Relaxed structures from a DFT study of Zn on Cu's site next to Zn on Cu's site in Cu2O (Pn-3m)

They can include metastable forms and reference structures, such as a clean host or a free molecule. Learned potentials proposed many of the starting structures, and made any amorphous part.

A periodic cell (Cu78O40Zn2, charge +2), relaxed in HSE06:
120
Lattice="-8.5633 4.2816 8.5633 8.5633 -8.5633 4.2816 8.5633 4.2816 8.5633" pbc="T T T"
Cu 1.073 -1.071 1.074
O 2.127 -2.155 2.142
Cu 3.194 -1.086 3.208
Cu 1.032 1.043 3.173
O 4.294 -4.271 4.289
O -0.022 -0.014 4.272
O 4.254 0.009 4.278
Cu 7.499 -3.203 5.349
Cu 1.049 -1.083 5.344
Cu -1.08 1.06 5.348
Cu 7.498 -7.484 5.361
Cu 5.359 -5.346 5.359
Cu 3.211 -3.207 5.351
Cu 5.343 -1.062 5.351
Cu 3.208 1.066 5.363
O 6.421 -6.425 6.43
O 2.132 -2.135 6.412
O 6.421 -2.138 6.414
O -2.133 2.137 6.42
O 2.164 2.148 6.427
O 6.427 2.168 6.443
Cu 7.499 -5.361 7.495
Cu 1.061 -3.203 7.485
Cu 5.359 -3.218 7.485
Cu 9.637 -3.217 7.488
Cu -1.089 -1.067 7.481
Cu 3.212 -1.08 7.483
Cu 7.498 -1.079 7.483
Cu -3.205 1.077 7.499
Cu 1.071 1.07 7.487
Cu 5.368 1.075 7.5
Cu -5.352 3.213 7.488
Cu -1.071 3.209 7.498
Cu 3.227 3.225 7.511
Cu 7.509 3.232 7.512
O 4.292 -0.013 8.545
O 8.584 -0.024 8.548
O 4.294 -4.292 8.555
O 8.598 -4.303 8.56
O -0.007 0.001 8.552
O -4.273 4.279 8.558
O -0.007 4.281 8.574
Cu 5.36 -5.359 9.629
Cu 9.66 -5.361 9.633
Cu 3.216 -3.222 9.617
Cu 7.513 -3.227 9.632
Cu 1.065 -1.077 9.612
Cu 5.36 -1.086 9.618
Cu 9.644 -1.077 9.64
Cu 7.509 1.049 9.614
Cu -1.071 1.072 9.628
Cu 3.227 1.057 9.615
Cu -3.205 3.205 9.627
Cu 1.071 3.212 9.639
Cu 5.368 3.206 9.625
Cu 11.78 -3.189 9.653
O 6.429 -2.153 10.694
O 2.141 -2.145 10.68
O 10.705 -2.137 10.727
O -2.133 2.144 10.706
O 2.164 2.134 10.699
O 6.427 2.113 10.683
Cu 5.381 1.016 11.743
Cu 1.08 -3.205 11.767
Cu 5.359 -3.221 11.763
Cu 9.629 -3.205 11.795
Cu 13.923 -3.196 11.79
Cu -1.051 -1.055 11.775
Cu 3.217 -1.094 11.754
Cu 7.491 -1.085 11.771
Cu 11.779 -1.06 11.791
Cu -3.204 1.077 11.779
Cu 1.097 1.079 11.774
Cu 9.622 1.054 11.778
Cu -1.08 3.222 11.778
Cu 3.209 3.215 11.763
Cu 7.488 3.189 11.757
Cu 5.343 5.344 11.775
Cu -3.239 5.359 11.785
Cu 1.049 5.364 11.782
O 0.035 0.021 12.847
O 8.549 -0.015 12.85
O 4.255 4.272 12.848
O 0.02 -4.258 12.86
O 12.855 -4.269 12.862
O 4.255 0.007 12.864
O -0.022 4.295 12.854
Zn 3.216 1.342 13.645
Cu 3.207 -3.222 13.897
Cu 7.475 -3.214 13.926
Cu 11.775 -3.202 13.924
Cu 1.074 -1.065 13.919
Cu 5.347 -1.074 13.921
Cu 9.624 -1.079 13.923
Cu 7.481 1.063 13.909
Cu 5.324 3.203 13.905
Cu -1.076 5.375 13.932
Cu 3.194 5.367 13.918
Cu 1.031 3.239 13.952
O 2.162 -2.124 15.004
O 6.393 -2.141 15.005
O 10.695 -2.147 14.996
O 2.162 2.124 14.966
O 6.393 2.14 14.966
O 2.127 6.437 14.984
Cu 5.347 1.073 16.049
Cu 7.481 -1.064 16.062
Cu 11.774 -1.075 16.056
Cu 3.207 3.222 16.073
Cu 1.073 5.352 16.051
Zn 3.216 -1.344 16.327
O 4.254 -0.008 17.107
O 8.549 0.015 17.121
O 4.29 4.284 17.131
Cu 9.622 -1.054 18.193
Cu 5.381 -1.016 18.228
Cu 7.491 1.084 18.2
Cu 5.359 3.22 18.208
Cu 3.211 5.349 18.201
O 6.428 2.153 19.277

A periodic cell (Cu78O40Zn2), relaxed in HSE06:
120
Lattice="-8.5633 4.2816 8.5633 8.5633 -8.5633 4.2816 8.5633 4.2816 8.5633" pbc="T T T"
Cu 1.054 -1.086 1.067
O 2.139 -2.125 2.156
Cu 3.236 -1.062 3.207
Cu 0.921 0.994 3.285
O 4.334 0.048 4.207
O 4.289 -4.28 4.252
O -0.076 -0.065 4.413
Cu 7.494 -7.492 5.332
Cu 5.35 -5.344 5.337
Cu 3.253 -3.203 5.341
Cu 7.477 -3.195 5.345
Cu 5.354 -1.042 5.309
Cu 3.237 1.067 5.305
Cu 1.085 -1.09 5.415
Cu -1.131 1.054 5.435
O 6.421 -6.413 6.403
O 2.234 -2.114 6.435
O 6.376 -2.142 6.399
O 2.138 2.099 6.391
O 6.424 2.172 6.386
O -2.197 2.15 6.47
Cu 7.464 -5.351 7.509
Cu 5.331 -3.203 7.503
Cu 9.598 -3.25 7.502
Cu 1.162 -3.135 7.54
Cu -1.058 -1.084 7.535
Cu 7.462 -1.112 7.485
Cu 3.289 -1.039 7.512
Cu -3.261 1.044 7.51
Cu 1.085 1.049 7.497
Cu 5.385 1.093 7.479
Cu -5.444 3.053 7.457
Cu -1.105 3.212 7.524
Cu 3.187 3.194 7.456
Cu 7.502 3.233 7.462
O -4.417 4.112 8.541
O 4.265 -4.252 8.6
O 8.523 -4.289 8.6
O 8.552 -0.082 8.568
O 0.029 -0.011 8.591
O 4.357 0.022 8.589
O -0.004 4.269 8.571
Cu 9.609 -5.38 9.635
Cu 11.757 -3.253 9.61
Cu 9.633 -1.127 9.645
Cu -1.049 1.071 9.641
Cu 3.256 1.084 9.637
Cu 7.528 1.069 9.584
Cu -3.263 3.124 9.602
Cu 1.08 3.205 9.63
Cu 5.362 3.26 9.556
Cu 5.318 -5.339 9.666
Cu 3.228 -3.165 9.693
Cu 7.456 -3.228 9.688
Cu 5.377 -1.08 9.684
Cu 1.117 -1.042 9.688
O 6.499 2.228 10.584
O 10.717 -2.179 10.71
O 2.163 2.146 10.693
O -2.125 2.152 10.694
O 6.384 -2.185 10.787
O 2.197 -2.074 10.789
Cu 5.451 1.214 11.708
Cu 5.288 -3.33 11.793
Cu 1.089 -3.175 11.787
Cu 9.635 -3.236 11.778
Cu 13.884 -3.192 11.766
Cu 7.495 -1.09 11.788
Cu 11.777 -1.083 11.765
Cu -1.075 -1.031 11.792
Cu 3.289 -0.929 11.792
Cu -3.198 1.078 11.758
Cu 1.097 1.085 11.778
Cu 9.633 1.078 11.781
Cu -1.063 3.234 11.759
Cu 3.243 3.214 11.753
Cu 7.498 3.219 11.778
Cu -3.07 5.417 11.769
Cu 1.096 5.367 11.774
Cu 5.368 5.356 11.758
O 0.019 -4.277 12.825
O 12.795 -4.271 12.802
O 8.558 0.005 12.842
O 4.429 0.186 12.824
O 0.013 4.293 12.834
O 4.337 4.255 12.828
O 0.012 0.034 12.85
Cu 11.766 -3.194 13.903
Zn 3.456 -2.976 13.949
Zn 5.131 -1.29 13.95
Cu 0.97 -1.107 13.95
Cu 9.655 -1.045 13.914
Cu 3.255 1.149 13.888
Cu 7.521 1.085 13.939
Cu 1.052 3.19 13.904
Cu 5.386 3.196 13.938
Cu 3.21 5.282 13.869
Cu -1.066 5.371 13.89
Cu 7.605 -3.155 13.958
O 2.075 6.295 14.917
O 1.946 -2.262 15.017
O 10.728 -2.113 14.991
O 6.632 -2.003 15.033
O 2.097 2.097 14.979
O 6.434 2.119 15.033
Cu 1.031 5.256 16.031
Cu 3.071 -1.124 16.052
Cu 11.786 -1.046 16.073
Cu 7.66 -0.949 16.119
Cu 5.328 1.058 16.072
Cu 3.167 3.165 16.053
O 4.225 -0.046 17.069
O 4.226 4.244 17.125
O 8.659 0.135 17.222
Cu 5.327 -1.071 18.154
Cu 9.649 -1.064 18.213
Cu 5.319 3.215 18.205
Cu 3.176 5.331 18.207
Cu 7.517 1.151 18.257
O 6.399 2.185 19.299

A periodic cell (Cu78O40Zn2, charge +2), relaxed in DD-r2SCAN (12.1% exact exchange):
120
Lattice="-8.4975 4.2487 8.4975 8.4975 -8.4975 4.2487 8.4975 4.2487 8.4975" pbc="T T T"
Cu 1.059 -1.064 1.061
O 2.1 -2.146 2.12
Cu 1.021 1.042 3.128
Cu 3.162 -1.093 3.184
O -0.021 -0.01 4.221
O 4.259 -4.235 4.256
O 4.213 -0.013 4.253
Cu 7.443 -7.423 5.314
Cu 5.319 -5.299 5.316
Cu 3.181 -3.181 5.308
Cu 7.447 -3.178 5.307
Cu 1.035 -1.072 5.292
Cu 5.302 -1.065 5.317
Cu -1.07 1.05 5.297
Cu 3.182 1.043 5.336
O 6.376 -6.37 6.377
O 2.108 -2.114 6.357
O 6.376 -2.127 6.37
O -2.113 2.116 6.368
O 2.154 2.123 6.4
O 6.364 2.165 6.387
Cu 7.447 -5.319 7.44
Cu 1.047 -3.175 7.423
Cu 5.32 -3.198 7.43
Cu 9.562 -3.2 7.434
Cu -1.089 -1.056 7.417
Cu 3.186 -1.073 7.421
Cu 7.443 -1.074 7.432
Cu -3.183 1.068 7.437
Cu 1.059 1.056 7.438
Cu 5.325 1.069 7.439
Cu -5.317 3.192 7.436
Cu -1.066 3.183 7.44
Cu 7.444 3.213 7.449
Cu 3.207 3.201 7.467
O 4.259 -4.263 8.49
O 8.539 -4.281 8.505
O -0.017 -0.004 8.487
O 4.266 -0.021 8.474
O 8.516 -0.025 8.491
O -4.246 4.246 8.498
O -0.017 4.253 8.509
Cu 3.193 -3.196 9.542
Cu 1.055 -1.069 9.537
Cu 5.322 -1.085 9.544
Cu 3.207 1.047 9.529
Cu 7.444 1.036 9.546
Cu 5.319 -5.321 9.554
Cu 9.599 -5.33 9.57
Cu 7.461 -3.212 9.564
Cu 11.692 -3.161 9.572
Cu 9.571 -1.073 9.572
Cu -1.066 1.066 9.555
Cu -3.183 3.181 9.558
Cu 1.059 3.192 9.558
Cu 5.325 3.18 9.557
O 2.129 -2.124 10.595
O 6.38 -2.146 10.612
O 10.626 -2.125 10.649
O -2.114 2.134 10.627
O 2.154 2.125 10.597
O 6.364 2.085 10.608
Cu 1.073 -3.176 11.672
Cu 5.315 -3.2 11.676
Cu 9.553 -3.181 11.708
Cu 13.819 -3.164 11.7
Cu 3.194 -1.088 11.672
Cu 7.429 -1.082 11.683
Cu 11.69 -1.053 11.702
Cu -1.038 -1.037 11.681
Cu 5.335 0.986 11.662
Cu 9.541 1.04 11.686
Cu -3.179 1.073 11.69
Cu 1.101 1.08 11.675
Cu -1.07 3.2 11.698
Cu 3.182 3.205 11.66
Cu 7.424 3.16 11.661
Cu -3.227 5.308 11.706
Cu 1.035 5.321 11.704
Cu 5.302 5.314 11.678
O 0.041 0.031 12.739
O 4.213 4.262 12.742
O 0.018 -4.224 12.753
O 12.763 -4.228 12.77
O 4.217 -0.003 12.78
O 8.479 -0.02 12.754
O -0.022 4.259 12.775
Zn 3.197 1.388 13.491
Cu 3.177 -3.188 13.789
Cu 7.408 -3.192 13.828
Cu 11.683 -3.175 13.823
Cu 5.305 -1.07 13.825
Cu 9.544 -1.074 13.821
Cu 1.064 -1.049 13.811
Cu 7.418 1.057 13.799
Cu 5.271 3.19 13.787
Cu -1.074 5.338 13.832
Cu 3.162 5.342 13.811
Cu 1.021 3.207 13.867
O 6.338 2.134 14.837
O 2.146 -2.095 14.884
O 6.338 -2.134 14.904
O 10.605 -2.134 14.887
O 2.146 2.096 14.858
O 2.1 6.395 14.875
Cu 7.418 -1.057 15.943
Cu 11.678 -1.068 15.935
Cu 5.304 1.07 15.915
Cu 1.059 5.312 15.934
Cu 3.177 3.189 15.952
Zn 3.197 -1.389 16.252
O 4.216 0.003 16.96
O 8.479 0.02 16.987
O 4.252 4.252 16.994
Cu 5.334 -0.986 18.078
Cu 9.541 -1.04 18.055
Cu 7.429 1.083 18.058
Cu 5.315 3.201 18.065
Cu 3.18 5.306 18.056
O 6.38 2.146 19.13

A periodic cell (Cu78O40Zn2, charge +1, net moment 1 μB), relaxed in DD-r2SCAN (12.1% exact exchange):
120
Lattice="-8.4975 4.2487 8.4975 8.4975 -8.4975 4.2487 8.4975 4.2487 8.4975" pbc="T T T"
Cu 1.044 -1.072 1.064
O 2.139 -2.094 2.132
Cu 3.218 -1.035 3.173
Cu 0.918 1.021 3.243
O 4.259 -4.233 4.212
O 4.295 0.059 4.183
O -0.073 -0.049 4.348
Cu 7.42 -7.435 5.301
Cu 5.304 -5.297 5.291
Cu 3.22 -3.174 5.293
Cu 7.407 -3.16 5.295
Cu 5.312 -1.03 5.275
Cu 3.204 1.061 5.282
Cu 1.063 -1.074 5.358
Cu -1.128 1.048 5.376
O 2.112 2.095 6.34
O 6.368 2.148 6.339
O 6.358 -6.362 6.357
O 2.193 -2.101 6.372
O 6.333 -2.113 6.358
O -2.186 2.136 6.409
Cu 7.399 -5.303 7.443
Cu 5.29 -3.17 7.443
Cu 9.516 -3.206 7.429
Cu 7.411 -1.081 7.429
Cu 3.247 -1.043 7.444
Cu -3.238 1.044 7.446
Cu 1.072 1.035 7.429
Cu 5.336 1.074 7.423
Cu -5.376 3.126 7.429
Cu -1.082 3.175 7.446
Cu 3.165 3.168 7.402
Cu 7.433 3.198 7.416
Cu 1.135 -3.129 7.467
Cu -1.056 -1.093 7.463
O 4.229 -4.215 8.525
O 8.461 -4.25 8.516
O 0.029 -0.032 8.508
O 4.312 0.003 8.515
O 8.489 -0.047 8.498
O -4.347 4.196 8.515
O 0.027 4.215 8.475
Cu 11.667 -3.216 9.525
Cu -1.034 1.051 9.548
Cu 7.452 1.058 9.531
Cu -3.203 3.131 9.511
Cu 1.093 3.165 9.543
Cu 5.312 3.204 9.511
Cu 5.274 -5.295 9.58
Cu 9.532 -5.328 9.553
Cu 3.19 -3.153 9.612
Cu 7.408 -3.197 9.605
Cu 1.1 -1.052 9.607
Cu 5.338 -1.071 9.603
Cu 9.561 -1.092 9.561
Cu 3.231 1.06 9.56
O 10.64 -2.142 10.611
O -2.1 2.133 10.59
O 2.16 2.118 10.614
O 6.405 2.161 10.557
O 6.35 -2.155 10.702
O 2.164 -2.082 10.71
Cu -3.06 5.342 11.646
Cu 1.06 -3.166 11.705
Cu 5.264 -3.248 11.713
Cu 9.579 -3.21 11.666
Cu 13.781 -3.184 11.67
Cu 7.453 -1.071 11.697
Cu 11.692 -1.061 11.665
Cu -1.086 -1.03 11.675
Cu 3.246 -0.989 11.722
Cu -3.165 1.072 11.654
Cu 1.076 1.078 11.673
Cu 5.38 1.11 11.658
Cu 9.572 1.084 11.687
Cu -1.05 3.206 11.652
Cu 3.217 3.184 11.674
Cu 7.419 3.181 11.697
Cu 1.089 5.33 11.673
Cu 5.312 5.314 11.673
O 12.714 -4.257 12.711
O -0.02 0.043 12.723
O 8.506 0.014 12.743
O 4.283 4.231 12.743
O 0.001 4.274 12.719
O 4.354 0.067 12.772
Cu 7.556 -3.157 13.803
Cu 11.687 -3.179 13.791
Cu 0.946 -1.083 13.801
Cu 9.588 -1.042 13.8
Cu 3.194 1.115 13.769
Cu 7.46 1.073 13.823
Cu 1.033 3.184 13.786
Cu 5.327 3.167 13.823
Cu -1.063 5.333 13.781
Cu 3.188 5.272 13.786
Zn 3.429 -3.103 14.059
Zn 5.072 -1.141 14.061
O 2.074 2.095 14.847
O 2.097 6.304 14.845
O 1.944 -2.202 14.87
O 10.651 -2.103 14.864
O 6.555 -2.041 14.874
O 6.368 2.089 14.901
Cu 3.056 -1.088 15.893
Cu 11.695 -1.039 15.94
Cu 5.279 1.034 15.934
Cu 3.135 3.156 15.916
Cu 1.04 5.256 15.919
Cu 7.583 -0.992 15.972
O 4.191 -0.055 16.934
O 4.195 4.215 16.984
O 0 8.496 16.992
O 8.574 0.096 17.062
Cu 5.281 -1.062 18.03
Cu 9.583 -1.049 18.08
Cu 7.453 1.114 18.096
Cu 5.276 3.182 18.051
Cu 3.163 5.302 18.055
O 6.343 2.145 19.127

A periodic cell (Cu78O40Zn2), relaxed in DD-r2SCAN (12.1% exact exchange):
120
Lattice="-8.4975 4.2487 8.4975 8.4975 -8.4975 4.2487 8.4975 4.2487 8.4975" pbc="T T T"
Cu 1.03 -1.096 1.055
O 2.124 -2.111 2.138
Cu 3.223 -1.057 3.175
Cu 0.899 0.961 3.266
O 4.317 0.062 4.146
O 4.257 -4.241 4.202
O -0.087 -0.073 4.405
Cu 5.316 -1.023 5.25
Cu 3.218 1.055 5.245
Cu 7.43 -7.437 5.285
Cu 5.307 -5.294 5.284
Cu 3.236 -3.173 5.292
Cu 7.422 -3.167 5.301
Cu 1.083 -1.084 5.388
Cu -1.136 1.045 5.411
O 6.369 -6.357 6.343
O 6.314 -2.126 6.337
O 2.116 2.061 6.328
O 6.36 2.17 6.315
O 2.24 -2.091 6.39
O -2.202 2.135 6.428
Cu 5.282 -3.173 7.445
Cu 9.514 -3.249 7.439
Cu 7.394 -1.117 7.425
Cu -3.259 1.025 7.448
Cu 1.078 1.031 7.444
Cu 5.347 1.092 7.412
Cu -5.441 3.006 7.393
Cu 3.149 3.158 7.383
Cu 7.43 3.214 7.392
Cu 7.395 -5.308 7.454
Cu 1.17 -3.09 7.496
Cu -1.047 -1.069 7.498
Cu 3.285 -1.024 7.461
Cu -1.123 3.191 7.478
O 8.441 -4.26 8.547
O 4.222 -4.202 8.544
O 8.48 -0.109 8.509
O 0.035 -0.008 8.547
O 4.346 0.027 8.531
O -4.429 4.065 8.47
O -0.023 4.236 8.514
Cu 11.654 -3.245 9.523
Cu 7.476 1.057 9.503
Cu -3.265 3.091 9.512
Cu 5.318 3.241 9.464
Cu 9.524 -5.353 9.559
Cu 5.263 -5.291 9.598
Cu 7.385 -3.21 9.632
Cu 3.201 -3.123 9.638
Cu 5.342 -1.074 9.627
Cu 9.556 -1.142 9.579
Cu 1.118 -1.024 9.641
Cu -1.037 1.078 9.574
Cu 3.245 1.08 9.564
Cu 1.065 3.182 9.557
O 6.463 2.23 10.48
O 10.637 -2.183 10.634
O 2.154 2.137 10.604
O -2.111 2.16 10.602
O 6.322 -2.181 10.732
O 2.19 -2.042 10.742
Cu 5.438 1.219 11.61
Cu 5.22 -3.327 11.705
Cu 9.551 -3.222 11.693
Cu 13.763 -3.162 11.674
Cu 1.071 -3.145 11.703
Cu 7.442 -1.088 11.704
Cu 11.686 -1.08 11.668
Cu -1.065 -1.008 11.711
Cu 3.288 -0.896 11.711
Cu -3.172 1.085 11.656
Cu 1.107 1.081 11.69
Cu 9.563 1.069 11.692
Cu -1.056 3.232 11.662
Cu 3.229 3.195 11.656
Cu 7.444 3.198 11.69
Cu 1.097 5.334 11.684
Cu 5.329 5.321 11.662
Cu -3.016 5.399 11.672
O 12.679 -4.244 12.688
O 8.492 0.01 12.746
O 4.44 0.195 12.731
O 4.319 4.221 12.727
O 0.021 4.269 12.736
O 0.028 0.041 12.758
Cu 11.672 -3.169 13.789
Zn 5.09 -1.292 13.84
Cu 0.952 -1.121 13.844
Cu 9.587 -1.03 13.807
Cu 3.25 1.139 13.77
Cu 7.479 1.093 13.843
Cu 1.039 3.154 13.79
Cu 5.355 3.175 13.839
Cu 3.18 5.229 13.752
Cu -1.063 5.341 13.772
Cu 7.559 -3.105 13.863
Zn 3.444 -2.957 13.851
O 2.068 2.05 14.847
O 2.033 6.218 14.786
O 1.915 -2.288 14.887
O 10.655 -2.088 14.874
O 6.6 -1.944 14.918
O 6.392 2.108 14.933
Cu 3.008 -1.136 15.915
Cu 5.274 1.056 15.947
Cu 3.125 3.113 15.917
Cu 1.008 5.186 15.902
Cu 11.697 -1.025 15.953
Cu 7.618 -0.9 16.001
O 4.164 -0.057 16.903
O 4.17 4.191 16.981
O 8.602 0.17 17.112
Cu 5.263 -1.061 17.989
Cu 9.565 -1.053 18.077
Cu 7.458 1.168 18.136
Cu 5.264 3.191 18.064
Cu 3.14 5.278 18.06
O 6.338 2.189 19.167
O 8.507 -0.005 21.22

A periodic cell (Cu78O40Zn2, charge +2), relaxed in r2SCAN:
120
Lattice="-8.4939 4.2469 8.4939 8.4939 -8.4939 4.2469 8.4939 4.2469 8.4939" pbc="T T T"
Cu 1.048 -1.062 1.048
O 2.084 -2.147 2.109
Cu 1.03 1.061 3.102
Cu 3.156 -1.118 3.183
O -0.008 -0.004 4.19
O 4.256 -4.229 4.252
O 4.21 -0.059 4.265
Cu 7.449 -7.417 5.293
Cu 5.325 -5.29 5.304
Cu 3.175 -3.178 5.304
Cu 7.457 -3.177 5.307
Cu 1.035 -1.068 5.272
Cu 5.312 -1.084 5.332
Cu -1.058 1.045 5.275
Cu 3.186 1.015 5.349
O 2.103 -2.107 6.349
O 6.391 -6.357 6.357
O 6.391 -2.138 6.385
O -2.104 2.104 6.353
O 2.166 2.108 6.419
O 6.336 2.172 6.365
Cu 7.457 -5.316 7.435
Cu 1.045 -3.168 7.414
Cu 5.325 -3.204 7.438
Cu 9.546 -3.206 7.441
Cu 3.187 -1.074 7.416
Cu 7.45 -1.077 7.448
Cu -1.097 -1.046 7.4
Cu 1.055 1.049 7.441
Cu -3.182 1.067 7.423
Cu 5.319 1.069 7.431
Cu -5.325 3.189 7.443
Cu -1.069 3.176 7.434
Cu 7.423 3.214 7.426
Cu 3.215 3.199 7.474
O 4.255 -4.265 8.489
O 8.538 -4.292 8.523
O -0.029 -0.006 8.484
O 4.275 -0.032 8.472
O 8.507 -0.019 8.513
O -4.253 4.237 8.507
Cu 5.32 -5.325 9.547
Cu 3.195 -3.191 9.538
Cu 1.054 -1.064 9.529
Cu 3.215 1.048 9.512
Cu 1.054 3.198 9.545
Cu 9.615 -5.342 9.574
Cu 7.461 -3.224 9.579
Cu 11.688 -3.156 9.554
Cu 5.323 -1.093 9.551
Cu 9.566 -1.076 9.581
Cu 7.422 1.033 9.563
Cu -1.068 1.072 9.554
Cu -3.183 3.18 9.565
Cu 5.319 3.178 9.557
O 6.376 -2.158 10.62
O 2.134 -2.113 10.586
O 10.627 -2.133 10.649
O -2.104 2.143 10.634
O 2.166 2.14 10.566
O 6.335 2.075 10.624
Cu 3.185 3.23 11.638
Cu 7.417 3.159 11.647
Cu 1.073 -3.17 11.654
Cu 5.308 -3.208 11.685
Cu 9.546 -3.182 11.705
Cu 13.817 -3.154 11.685
Cu 3.196 -1.091 11.681
Cu 7.421 -1.088 11.689
Cu 11.689 -1.056 11.697
Cu -1.032 -1.022 11.656
Cu 5.317 0.966 11.683
Cu 9.53 1.037 11.679
Cu -3.173 1.078 11.688
Cu 1.122 1.097 11.66
Cu -1.059 3.202 11.713
Cu -3.24 5.289 11.722
Cu 1.035 5.315 11.715
Cu 5.311 5.33 11.657
O 0.013 -4.227 12.722
O 0.045 0.047 12.711
O 4.209 4.303 12.723
O 8.463 -4.239 12.75
O 12.768 -4.216 12.763
O 4.209 -0.025 12.807
O 8.476 -0.024 12.754
O -0.008 4.252 12.798
Zn 3.21 1.45 13.435
Cu 3.169 -3.175 13.782
Cu 7.396 -3.2 13.836
Cu 11.68 -3.174 13.818
Cu 5.311 -1.08 13.84
Cu 9.538 -1.079 13.821
Cu 1.052 -1.039 13.794
Cu 7.414 1.061 13.787
Cu 5.253 3.203 13.761
Cu -1.076 5.335 13.835
Cu 3.157 5.363 13.805
Cu 1.03 3.188 13.887
O 6.333 2.151 14.807
O 6.334 -2.151 14.924
O 2.149 -2.066 14.862
O 10.597 -2.14 14.885
O 2.15 2.068 14.868
O 2.085 6.394 14.878
Cu 7.415 -1.06 15.944
Cu 11.669 -1.07 15.93
Cu 5.311 1.08 15.892
Cu 3.17 3.176 15.948
Cu 1.048 5.31 15.94
Zn 3.215 -1.452 16.292
O 4.208 0.025 16.923
O 8.478 0.024 16.976
O 4.242 4.257 16.976
Cu 5.317 -0.966 18.047
Cu 9.531 -1.037 18.05
Cu 7.422 1.088 18.041
Cu 5.309 3.208 18.045
Cu 3.168 5.305 18.039
O 6.376 2.158 19.11

A periodic cell (Cu78O40Zn2, charge +1, net moment 1 μB), relaxed in r2SCAN:
120
Lattice="-8.4939 4.2469 8.4939 8.4939 -8.4939 4.2469 8.4939 4.2469 8.4939" pbc="T T T"
Cu 1.042 -1.074 1.071
O 2.166 -2.056 2.15
Cu 3.25 -1.013 3.207
Cu 0.906 1.037 3.225
O 4.281 -4.207 4.211
O 4.326 0.063 4.242
O -0.062 -0.044 4.343
Cu 7.413 -7.442 5.295
Cu 5.307 -5.292 5.286
Cu 3.231 -3.163 5.296
Cu 7.424 -3.174 5.281
Cu 5.335 -1.047 5.31
Cu 3.214 1.065 5.321
Cu 1.066 -1.072 5.36
Cu -1.13 1.04 5.368
O 6.347 -6.372 6.349
O 2.096 2.108 6.34
O 6.366 2.132 6.331
O 2.19 -2.104 6.376
O 6.361 -2.145 6.369
O -2.199 2.122 6.394
Cu 7.393 -5.307 7.424
Cu 5.296 -3.185 7.449
Cu 9.527 -3.214 7.399
Cu 7.427 -1.089 7.427
Cu 3.247 -1.048 7.447
Cu -3.256 1.042 7.438
Cu 1.051 1.042 7.418
Cu 5.338 1.061 7.422
Cu -5.389 3.163 7.428
Cu -1.098 3.168 7.427
Cu 3.158 3.171 7.404
Cu 7.425 3.183 7.41
Cu 1.122 -3.131 7.463
Cu -1.076 -1.106 7.461
O 0.021 4.207 8.446
O 4.214 -4.212 8.524
O 8.458 -4.245 8.486
O 0.004 -0.025 8.491
O 4.317 -0.007 8.518
O 8.489 -0.029 8.484
O 4.221 4.23 8.466
O 8.488 4.232 8.487
O -4.376 4.251 8.508
Cu 9.527 -5.318 9.531
Cu 11.645 -3.192 9.546
Cu -1.051 1.071 9.526
Cu 7.45 1.061 9.532
Cu -3.221 3.166 9.476
Cu 1.092 3.168 9.52
Cu 5.312 3.192 9.52
Cu 5.259 -5.298 9.57
Cu 7.413 -3.197 9.584
Cu 3.172 -3.149 9.609
Cu 5.344 -1.077 9.61
Cu 9.554 -1.065 9.56
Cu 1.078 -1.043 9.587
Cu 3.236 1.058 9.553
O 10.629 -2.104 10.625
O 2.166 2.132 10.592
O 6.399 2.148 10.572
O -2.113 2.167 10.557
O 6.368 -2.162 10.695
O 2.136 -2.073 10.692
Cu -1.091 -1.029 11.645
Cu -3.153 1.097 11.637
Cu 1.087 1.082 11.643
Cu -1.049 3.217 11.632
Cu 1.03 -3.164 11.679
Cu 5.252 -3.24 11.689
Cu 9.565 -3.191 11.656
Cu 13.768 -3.185 11.666
Cu 7.481 -1.067 11.672
Cu 3.25 -0.999 11.689
Cu 11.695 -1.031 11.67
Cu 5.397 1.063 11.665
Cu 9.591 1.11 11.69
Cu 3.222 3.18 11.668
Cu 7.422 3.173 11.699
Cu -3.015 5.318 11.668
Cu 1.095 5.325 11.662
Cu 5.307 5.3 11.669
O -0.012 0.042 12.682
O 8.516 0.032 12.726
O 4.287 4.217 12.748
O 0.015 4.262 12.71
O 4.38 -0.001 12.764
Cu 3.219 1.079 13.732
Cu 11.688 -3.18 13.785
Cu 7.56 -3.148 13.77
Cu 0.939 -1.1 13.757
Cu 9.586 -1.035 13.784
Cu 7.469 1.079 13.819
Cu 5.324 3.144 13.826
Cu 1.053 3.166 13.764
Cu -1.058 5.32 13.766
Cu 3.193 5.27 13.782
Zn 3.49 -3.171 14.225
Zn 5.005 -1.096 14.215
O 1.933 -2.197 14.841
O 10.647 -2.1 14.848
O 2.102 2.069 14.81
O 2.109 6.315 14.834
O 6.562 -2.053 14.852
O 6.35 2.057 14.909
Cu 3.009 -1.069 15.9
Cu 11.685 -1.038 15.93
Cu 3.13 3.148 15.893
Cu 1.049 5.268 15.905
Cu 7.587 -1.01 15.953
Cu 5.252 1.016 15.952
O 4.155 -0.057 16.969
O 4.166 4.218 16.973
O 8.554 0.09 17.052
Cu 5.26 -1.065 18.049
Cu 5.251 3.186 18.037
Cu 9.576 -1.043 18.071
Cu 7.433 1.111 18.084
Cu 3.16 5.322 18.052
O 6.32 2.147 19.109
